{"compound": "interstitial H near the Si3N4/Al0.25Ga0.75N interfaces on both polar faces", "system": "1.2 Å into the Al0.25Ga0.75N from interface 1, the metal face, (0001), of Al0.25Ga0.75N against Si3N4, bonded to 1 N at charge +1, bonded to 2 Al + 1 Ga at charge -1", "method": "HISS", "remark": "one site in one model; shallow levels aren't counted; its depth differs with its charge", "lowest-energy charge state with the Fermi level at the Al0.25Ga0.75N valence band edge [e]": 1, "q(E_F = E_CBM), Al0.25Ga0.75N [e]": -1}
{"compound": "oxygen vacancy near the interface of (0001)-oriented Al0.25Ga0.75N with Al2O3", "system": "Al0.25Ga0.75N(0001)/a-Al2O3, Ga face, interface 1, 3.0 Å into a-Al2O3, site coordinated by 4 Al", "method": "r²SCAN", "remark": "one site in one model; shallow levels aren't counted; a lower structure may be missing", "lowest-energy charge state with the Fermi level at the Al0.25Ga0.75N valence band edge [e]": 2, "q(E_F = E_CBM), Al0.25Ga0.75N [e]": 0.00}